Calculated properties

crystal  symmetry  method  result
Ca1 F8 Li2 Nb1  I-4, #82  DFT-r2SCAN  Bader volume averaged over Li sites 3.1 Å3; Bader volume averaged over Ca sites 10.9 Å3; Bader volume averaged over Nb sites 9.8 Å3; Bader volume averaged over F sites 13.4 Å3
Ca1 Si3 Sr1 Zn1  Fmmm, #69  DFT-r2SCAN  Fermi-level density of states 0.37 per eV per atom